HF attack at the H₂Si site of the hydrogen-terminated Si₃O₃ ring; MP2 (PySCF, basis: jun-cc-pV(Q+d)Z); energy barrier: 0.770 eV
the reaction of HF with F3Si-OCH3; CCSD(T) at the basis limit; energy barrier: 0.680 eV; energy of reaction: -0.235 eV
C₂H₄ release from F₃Si-CH₂CH₂F; CCSD(T) (PySCF, basis: def2-TZVPD); energy barrier: 1.263 eV